Simulation summary

Within MACE-MPA-0+D3(BJ) (machine-learned potential), ScGaWO6 (P-31c, trigonal) is found to have an elastic tensor component C44 of 80.67 GPa, a Poisson's ratio (Hill) of 0.303, a speed of sound (longitudinal, polycrystalline) of 6.669 km/s, a transverse elastic wave velocity in the polycrystal of 3.546 km/s and a ΘD (elastic) of 528.2 K. Within PBEsol+D3(BJ), Cd3SbCl3 (Pm) is found to have a harmonic average of the effective mass of holes over crystal directions of 0.195 m_0. MgO (+3.6% biaxial strain in the (110) plane, other dimensions held) was studied in HSE06, where its calculated direct gap Eg,dir equals 5.727 eV. As measured, unstrained MgO (Fm-3m) has a band gap of 7.8 eV (direct). Zn4OTe3 (P-43m, cubic) (+3% biaxial strain in the (001) plane) was studied in r2SCAN, where its E(ε) − E(0) equals 9.231 meV per atom and its average in-plane stress (tensile positive) equals 2.032 GPa. Cd2Sc3InO8 (R-3m, rhombohedral) was studied in HSE06, where its calculated band gap equals 3.99 eV. brownmillerite Sr2In2O5 (Ima2) (+2.4% biaxial strain in the (100) plane, other dimensions held) was studied in r2SCAN, where its lowest zone-center optical phonon frequency (negative if imaginary) equals 53.62 cm^-1, its relative permittivity εr (electronic contribution, averaged over directions) equals 3.906 and its directionally averaged long-wavelength refractive index equals 1.976. ZnNbPt2 (P4/mmm) (on the lattice of MgNbPt2) was studied in HSE06 (remark: without LO-TO splitting), where its maximum zone-center phonon frequency (no LO-TO splitting) equals 218 cm^-1. Within PBEsol, InGaZnO4 (R3m, rhombohedral) (-2% uniaxial strain along [0001]) (remark: without LO-TO splitting) is found to have a maximum zone-center phonon frequency (no LO-TO splitting) of 645 cm^-1.